r²SCAN predicts that Se substituting for O (3-fold site) in Ba3WO6 (C2/m) (1 in 24) has a calculated widest gap in the density of states around EF of 2.782 eV and a calculated energy separation between the highest filled and lowest empty states of 2.782 eV.
r²SCAN+rVV10 predicts that the (3 1 1) surface of fluorite-type PtSn2 (film 7.8 angstroms in thickness) has a γ_surf of 0.98 J m⁻².
r²SCAN predicts that Zr4Co3Rh3Ni6 (Fmmm, no. 69) (remark: doubtful: it includes the strain energy of another functional's geometry) has a ΔE_mix vs. Pmmm Zr2Rh3Ni3 and Pmmm Zr2Co3Ni3 of 3.634 meV per atom.
PET-OMat-S (machine-learned potential) predicts that WMoCr (P3m1, no. 156) has a lowest Γ-point phonon frequency excluding acoustic modes (imaginary reported as negative) of 148.6 1/cm.
SOGGA predicts that LiCu3Cl4 (I-42m, no. 121) has a mh* (harmonic average over directions) of 1.253 mₑ and a median of the energy distribution of optical transitions of 7.849 eV.
r²SCAN-L gives Ca5Zn2Sb (Fmmm) an electronic density of states near the Fermi level (within about 0.4 eV) of 0.869 states/eV per atom.
r²SCAN predicts that Ca2IrB (R3m, no. 160) has an electronic density of states near the Fermi level (within about 0.4 eV) of 0.559 states/eV per atom.
HSE06 gives a neutral Zr-on-Ru antisite in ZrRu2Sn (P4/mmm) (32-atom cell, from the pure elements) (remark: doubtful: it includes the strain energy of another functional's geometry) an E_f of 2.69 eV.
PET-MAD-S 1.6 (machine-learned potential) gives the (0 0 1) surface of filled beta-Mn-type Mo3Pd2N (film 6.8 angstroms in thickness) a γ_surf of 2.82 J m⁻².
PET-MAD-S 1.6 (machine-learned potential) gives ScAg5 (F-43m, no. 216) a bulk elastic modulus of 81 GPa.
r²SCAN predicts that neutral Te on the Cd site (Te_Cd) (site 1 of 3) in Mg3Cd3S2Te4 (P1, no. 1) (36-site supercell) has a mean radial shift ⟨Δr⟩ of the defect's first neighbours (negative if inward) of 0.177 Å and a greatest distance moved by any host atom of 0.347 Å.
LDA gives NiPt2AgCu4 (Pmm2, no. 25) a calculated E_gap of 0.00 eV.